Simulation summary

- RhW4Nb5 in P4/mmm: r²SCAN absorption cross section per particle volume (C_abs/V) for a small sphere immersed in water, 400 to 700 nm 12 μm²/μm³, absorption cross section per particle volume (C_abs/V) for a small sphere immersed in water, 700 to 1350 nm 3.1 μm²/μm³
- RhY4Sb in P21/m: r²SCAN yttrium 4d density of states at the Fermi energy per eV per yttrium atom 0.91, rhodium 4d density of states at the Fermi energy per eV per rhodium atom 0.19, antimony 5s density of states at the Fermi energy per eV per antimony atom 0.024, antimony 5p density of states at the Fermi energy per eV per antimony atom 0.14
- ZnAgLiF4 in Imma: r²SCAN average Bader volume of Li 3.2 Å³, average Bader volume of Ag 20.3 Å³, average Bader volume of Zn 9.0 Å³, average Bader volume of F 14.0 Å³
- K3Y2UTe6 in C2/m: r2SCAN+rVV10 magnetic moment at the U site 2.81 μB
- Ga8Au3Y3 in C2/m: r²SCAN width of the hyperbolic frequency range 0.00 eV, mean ε2 over 800–2500 nm (interband only, no Drude term) 47
- YBaSi4 in Pbam: r²SCAN width of the hyperbolic frequency range 0.00 eV, mean ε2 over 800–2500 nm (interband only, no Drude term) 45
- Mo5Hf in Cmmm: r²SCAN reflectivity at 450 nm 57 %, reflectivity at 550 nm 60 %, reflectivity at 633 nm 60 %, reflectivity at 650 nm 61 %
- Fe2HgRbI8 in P1: r2SCAN+U+rVV10 theoretical Eg^dir 0.96 eV, theoretical band gap with SOC 0.77 eV
- Sc2MnSe2S2 in Cm: r²SCAN theoretical Eg^dir 1.07 eV
- In6PtY in P4/mmm: r²SCAN colour parameter L* 84, CIELAB a* (+ red, − green) 1, b* -2, CIELAB chroma 2
- Ag2ScY2 in P4/mbm: r²SCAN formation enthalpy -0.2 eV atom⁻¹
- eta-phase Co3W3C: r²SCAN N(EF) 0.75 per eV per atom